Calculated properties

We ran scalar-relativistic CCSD(T) on a pair of neutral N and S atoms in vacuum (head-on impact, CM-frame energies, lowest electronic state obtained) (remark: not checked against measurements) and found that its minimum internuclear distance at a collision energy of 1000 eV is 0.3175 Å and its minimum internuclear distance at a collision energy of 3000 eV is 0.1875 Å. We ran DFT (r2SCAN) on Ti on Mg's site in MgO (space group Fm-3m) (charge +2) (remark: such values missed their lab check, which had only other elements; the frozen core may make Mg's shifts 10 to 20% too large) and found that its initial-state chemical shift of the Mg 2p binding energy with respect to the defect-free host, averaged over 9 atoms located 3.0 Å from the center of the defect is 0.86 eV. When one N2 molecule in non-crystalline SiO<sub>2</sub> (in the ring of 9 Si and 9 O forming one cell's limiting constriction, whose centre lies 2.58 Å from the nearest atom of the undistorted network, shortest contact 2.75 Å for N···O) is calculated with rev-vdW-DF2 on r2SCAN+rVV10 geometries (remark: not checked against measurements; a learned potential made the glass), the activation energy of permeability (peak of the lowest-barrier path across the glass, gas-phase reference) is 0.13 eV and the E<sub>a</sub> for diffusion (highest transition state on the easiest route through the glass vs. the most stable site) is 0.37 eV. When an O atom (bonded to 2 In and 1 Zn; 3.93 Å from the defect) at an O vacancy holding one H (charge +1; as H on metal; the missing O was bonded to 1 In, 2 Ga and 1 Zn; nearest metals Ga at 2.0 Å, Ga at 2.0 Å, Zn at 2.1 Å, In at 2.4 Å and Zn at 3.7 Å) in InGaZnO<sub>4</sub> (amorphous, low density, 5.24 g/cm³) is calculated with HSE06 on r2SCAN geometries (remark: such values missed their lab check; a learned potential made the glass; the structure isn't a minimum in HSE06), the oxygen-17 quadrupolar coupling C_Q is 5.98 MHz. We ran vdW-DF2 on HCHO adsorbed on the clean Si-Co-Si-terminated CoSi<sub>2</sub>(111) surface (undissociated, 0.91 molecules/nm²) and found that its minimum O-Si distance between adsorbate O and surface Si is 1.76 Å. We ran HISS on an undercoordinated Si atom with three O neighbours near the interface of 4H-SiC/SiO<sub>2</sub> on the polar faces of the 4H-SiC (4.6 Å deep in amorphous SiO<sub>2</sub> measured from interface 1, SiO<sub>2</sub> on the (0001) Si face of 4H-SiC) (remark: one site in one model; the same calculation in HSE06 missed its lab check) and found that its E(+1/0) − E<sub>V</sub> in terms of the 4H-SiC valence band edge is 2.41 eV and its E(0/-1) − E<sub>V</sub> in terms of the 4H-SiC valence band edge is 3.63 eV. When a surface O atom (bonded to 3 Al; accepting an H bond from O; 2.9 Å below the adsorbate-free surface's top heavy atom) beside intact adsorbed SiF2 on am-Al<sub>2</sub>O<sub>3</sub> with a surface OH concentration of 7.2 per nm² (areal coverage of 0.90 per square nanometer) is calculated with r2SCAN ΔSCF on r2SCAN+rVV10 geometries (remark: its lab check passed, but had no case like this; one small patch, and a learned potential made the glass; the surface is metastable, as it has a lower form; a bond of the surface opens), the O 1s XPS binding energy referred to the vacuum level of the surface before adsorption and calibrated to a single measured peak is 535.99 eV, the O 1s core-level shift with respect to the substrate line is -0.04 eV, the initial-state component of the O 1s binding energy shift with respect to the substrate line is -0.16 eV and the final-state contribution to the O 1s core-level shift relative to the substrate peak is 0.12 eV. When sphalerite-structure GaN:(Zn,Ta) with 4.17 at.% Zn and 2.08 at.% Ta relative to all cations (zero external stress, random alloy modelled by one Ga<sub>45</sub>Zn<sub>2</sub>TaN<sub>48</sub> SQS) is calculated with HSE06 on r2SCAN+rVV10 geometries (remark: this method missed its lab check), the calculated bandgap (counting any defect levels) is 2.43 eV. When the oxidative attack of ClO⁻ on the Si–Si bond of the Si(SiH<sub>3</sub>)F<sub>2</sub>–SiH<sub>3</sub> cluster model of Si in water (3 extra explicit H2O, [etchant] = 1 M, multistep oxidation, not the lowest path found) is calculated with r2SCAN-D4/SMD//B3LYP-D4 (remark: this method missed its lab check), the effective activation Gibbs energy at 25 °C (maximum rise above the lowest preceding minimum, reactants included) is 32.5 kJ mol⁻¹. We ran HSE06 on r2SCAN geometries on a Ga atom (bonded to 4 O; 3.73 Å from the defect) at interstitial H (charge -1; as H on metal; nearest metals In at 1.8 Å, Ga at 2.7 Å, In at 2.9 Å, Ga at 3.3 Å and Ga at 3.7 Å) in amorphous indium gallium zinc oxide with an atomic ratio of In:Ga:Zn = 2:2:1 (remark: such values missed their lab check; a learned potential made the glass; usually not the lowest form at this charge; includes a lasting rearrangement of the glass) and found that its ⁷¹Ga QCC (C_Q) is 9.3 MHz. When LuNiGa<sub>2</sub> (space group Cmcm, No. 63) (r2SCAN-optimized geometry with lattice parameters a < c < b) is calculated with hybrid DFT (HSE06), the specific Sharvin conductance, (111) plane is 0.522 ×10¹⁵ S/m². We ran hybrid DFT (HSE06) on Zn-Si co-doped wurtzite Al<sub>0.75</sub>Sc<sub>0.25</sub>N with 2.08% Zn and 2.08% Si on the cation sites (zero external stress, random alloy modelled by one Al<sub>34</sub>Sc<sub>12</sub>SiZnN<sub>48</sub> SQS) (remark: the same calculation in r2SCAN+rVV10 missed its lab check) and found that its electromechanical coupling coefficient k_t² is 14.9 %. When the gas-phase dissociation TeEtF → TeF + C2H5 is calculated with r2SCAN-D4//ωB97X-D3(BJ) (remark: not checked against measurements), the bond dissociation energy (BDE) at 0 K is 2.05 eV. We ran one-shot HSE06 on r2SCAN+rVV10 orbitals and geometries on a slab model of the monoclinic HfO<sub>2</sub> (011) surface (P21/c, free-standing, 8 cation layers) (pristine surfaces, ε<sub>biaxial</sub> = -3%) (remark: not checked against measurements; the k-mesh can miss a band edge) and found that its E<sub>vac</sub> − E<sub>CBM</sub>(bulk) averaged over both faces is 2.38 eV. We ran DFT (r2SCAN) on Mg-Si co-doped wurtzite GaN with 8.33% Mg and 8.33% Si on the cation sites ((0001) film, 0% epitaxial strain, one Ga<sub>40</sub>Mg<sub>4</sub>Si<sub>4</sub>N<sub>48</sub> SQS supercell) (remark: the same calculation in r2SCAN+rVV10 missed its lab check) and found that its optical dielectric constant normal to the c-axis is 5.20 and its extraordinary component of the high-frequency dielectric tensor, E ∥ c is 5.36. We ran PW6B95-D3(BJ)//ωB97X-D3(BJ) on the reactant complex of the gas-phase reaction Si(CH3)3(NHSi(CH3)3) + Si(OH)3(Si(OH)3) → Si(CH3)3(Si(OH)3) + Si(CH3)3(NHSi(OH)3) (singlet; second reactant: a molecular model of an oxygen vacancy, which is an Si-Si bond; surface modeled: silica) (remark: not checked against measurements) and found that its enthalpy relative to the separated reactants at 298 K is -43.1 kJ mol⁻¹. When an adsorbed Ru monomer on TiN(111) with a full NH overlayer that continues the N sublattice is calculated with r2SCAN+rVV10 (remark: the adatom is metastable, as it's lower once it enters or rearranges the surface; it has partly or wholly broken a bond of the surface; an idealized termination), the adatom–H bond length (shortest) at the most stable site is 1.63 Å, the vertical distance above the outermost atom of the clean surface, at the minimum-energy site is -0.05 Å, the atoms-in-molecules (AIM) charge at the lowest-energy site is 0.62 e and the absolute value of the Hirshfeld-projected spin moment on the adatom, most stable site is 0.76 Bohr magnetons. When the gas-phase reaction Te(tBu)2 + NH3 → Te(tBu)(NH2) + isobutane is calculated with CCSD(T)//PBE0-D3(BJ) (remark: not checked against measurements), the enthalpy of reaction at 298 K is 17.0 kJ mol⁻¹. When an In atom (neighbours O at 2.09, 2.23, 2.24, 2.34 and 2.58 Å; H at 1.83 Å; nearest metal In at 3.19 Å; 1.83 Å from the defect) at an O vacancy holding one H (charge -1; as H on metal; the missing O was bonded to 3 In; nearest metals In at 1.4 Å, In at 1.9 Å, In at 2.3 Å, In at 3.1 Å and In at 3.8 Å) in amorphous In<sub>2</sub>O<sub>3</sub> (a-In<sub>2</sub>O<sub>3</sub>) is calculated with LAK on r2SCAN geometries (remark: such values missed their lab check, which had only other elements; a learned potential made the glass; metals trap two of the electrons, and in HSE06 such forms are almost never as stable as charge +1; the sign means little, as η is near 1), the ¹¹⁵In NQCC (C_Q) is 319 MHz and the electric field gradient asymmetry parameter is 0.90. When the initial uptake of tetrakis(dimethylamido)hafnium after the inhibitor acetic acid (100 Pa; a full layer wherever it stays) on W(110) (clean) vs. a-TiO<sub>2</sub> (4.1 OH nm⁻²) (gas-phase precursor at a pressure of 10 Pa) is calculated with transition-state theory on r2SCAN+rVV10 (no better than guessing on published processes) (remark: this method missed its lab check on sticking probabilities; first steps on ideal surfaces, not a film's selectivity; one patch of a glass that a learned potential made; the limits are for a further step that takes 1 s or no time; this approach missed its lab check on selectivity; uptake on TiO2 is rough; uptake on W(110) is rough), the lower bound on log10 of the ratio of uptake rates, W(110) to TiO<sub>2</sub>, at 150 °C is -27.3, the lower bound on log10 of the ratio of uptake rates, W(110) to TiO<sub>2</sub>, at 250 °C is -22.4, the lower bound on log10 of the ratio of uptake rates, W(110) to TiO<sub>2</sub>, at 350 °C is -19.1, the log10(uptake rate on W(110) / uptake rate on TiO<sub>2</sub>) at 150 °C, upper limit is -19.1, the log10(uptake rate on W(110) / uptake rate on TiO<sub>2</sub>) at 250 °C, upper limit is -13.3 and the log10(uptake rate on W(110) / uptake rate on TiO<sub>2</sub>) at 350 °C, upper limit is -9.3. We ran r2SCAN+rVV10 on polar orthorhombic (Pca21) ZrO2 with Gd on 6.25% of the cation sites and compensating vacancies on 1.56% of the O sites (clamped to the polar phase's (111) plane at +1% biaxial strain, in its own lowest orientation, one quasi-random Zr30Gd2O63 cell) (remark: not checked against measurements) and found that its shortest pseudocubic lattice parameter is 5.107 Å, its intermediate pseudocubic lattice parameter is 5.150 Å and its longest pseudocubic lattice constant is 5.296 Å. When Cr on the B site (Cr<sub>B</sub>) in boron nitride (space group F-43m, No. 216) (energetically preferred configuration in each charge state) is calculated with DFT (r2SCAN) (remark: not checked against measurements), the (+1/0) CTL above the VBM is 2.52 eV, the shift per unit pressure of the (+1/0) defect level measured from the valence band edge, E<sub>T</sub> − E<sub>V</sub> is 6 meV/GPa and the shift per unit pressure of the (+1/0) trap depth measured from the conduction band edge, E<sub>C</sub> − E<sub>T</sub> is -3 meV/GPa. We ran ωB97M-V/SMD//B3LYP-D4 with 12 explicit outer waters on [In(C<sub>6</sub>H<sub>8</sub>N<sub>3</sub>O<sub>2</sub>)(H<sub>2</sub>O)<sub>3</sub>]2+ (solvent: water) (octahedral, singlet, ligand bound by 1 amine N, 1 carboxyl O and 1 ring N, protonated at ring N; ligand, in any protonation state: L-histidinate) (remark: a structure keeps a stray imaginary mode) and found that its total intrinsic atomic orbital (IAO) charge on the outer waters is 0.56 e. When a suspended (001)-oriented film, 1.17 nm in thickness, of tungsten silicide (space group I4/mmm, No. 139) (atomic layers: 9, termination: Si on W (both surfaces), as-cut outer layer spacing: 1.29 Å) is calculated with DFT (r2SCAN) (remark: not checked against measurements), the excess energy with respect to bulk at 0 K is 0.384 eV atom⁻¹ and the energy relative to bulk, normalised to the nominal surface area (T = 0 K) is 2.68 J m-2. We ran r2SCAN-D4//ωB97X-D3(BJ) on the gas-phase ion-pair formation e⁻ + ZrF(NMe2)2 → Zr(NMe2)2⁺ + F⁻ + e⁻ (remark: not checked against measurements) and found that its thermochemical onset at 0 K is 9.09 eV. We ran PBE0-D3(BJ)//ωB97X-D3(BJ) on gaseous PHMe2 (name: dimethylphosphine) (remark: not checked against measurements) and found that its AIE is 8.10 eV. We ran LAK on r2SCAN geometries on 3C-SiC (F-43m) with In on 0.926% of the Si sites (4.5×10²⁰ cm⁻³) (periodic array of neutral dopants, at the undoped r2SCAN lattice, no spin-orbit coupling) (remark: not checked against measurements; its carriers are neither clearly free nor bound; the valence band edge is ill-defined) and found that its calculated mean energy of the in-gap dopant band (minority spin, VBM = 0) is 0.11 eV, its calculated bottom of the dopant-induced minority-spin band in the bandgap, referenced to the top of the valence band is 0.08 eV, its calculated top of the minority-spin in-gap impurity band relative to the VBM is 0.17 eV, its fractional occupancy of the in-gap impurity band in the minority-spin channel is 59 %, its degree of localisation on In of the minority-spin impurity band in the gap is 11 % and its total projected weight on In's neighbors of the in-gap impurity states in the minority spin channel is 25 %. We ran harmonic transition-state theory on optB88-vdW//rev-vdW-DF2 on SiH<sub>3</sub>F(ads) → SiH<sub>2</sub>F(ads) + H(ads) on Si-terminated NbSi<sub>2</sub>(10-12) (remark: the same calculation in rev-vdW-DF2 missed its lab check on barriers) and found that its 200 °C forward rate constant, log10(k/s⁻¹) is 12.8, its 300 °C forward rate constant, log10(k/s⁻¹) is 12.9, its 400 °C forward rate constant, log10(k/s⁻¹) is 13.0, its 300 °C reverse rate constant per site at unit coverages, log10(k/s⁻¹) is 9.1 and its log10 of the reactive sticking coefficient at 300 °C is 0.0. We ran DD-RSH-CAM on Si on the As site (Si<sub>As</sub>) in CuAu-ordered Ga<sub>0.5</sub>Al<sub>0.5</sub>As (chemically ordered alloy) (remark: may be too deep; this method missed its lab check) and found that its (0/-1) CTL above the VBM is 0.29 eV and its (0/-1) CTL below the CBM is 1.74 eV. We ran HISS on an interstitial H atom (H<sub>i</sub>) in beta-trisilicon tetranitride (space group P6<sub>3</sub>/m, No. 176) (total magnetic moment 0 μB for q = +1 and 1 μB for q = 0, metastable configuration at q = +1) (remark: a lower electronic state was found; one charge is never the lowest (negative U); one vibration describes it poorly; from an extrapolated curve; such barriers missed their lab check, and real ones can be far lower) and found that its classical barrier for electron capture at charge state +1 (configuration-coordinate diagram) is 0.02 eV, its non-radiative electron-capture barrier by Marcus theory, starting from charge state +1 is 0.11 eV and its E<sub>b</sub> (Marcus), hole capture, q = 0 is 0.01 eV. When the reaction H2O* → OH* + H* on Al-terminated Al3Ti(110) is calculated with optB88-vdW//rev-vdW-DF2 (remark: not checked against measurements), the energy of reaction with all species adsorbed separately is -0.99 eV. We ran DD-RSH-CAM on an interstitial As atom (As<sub>i</sub>) in beta-carborundum (remark: a lower state may be missing; a less sure level; the guest may have taken a host atom's site; this method missed its lab check) and found that its (+2/+1) CTL above the VBM is 1.32 eV, its (+2/+1) CTL below the CBM is 1.12 eV, its (+1/0) CTL above the VBM is 2.41 eV and its (+1/0) CTL below the CBM is 0.04 eV.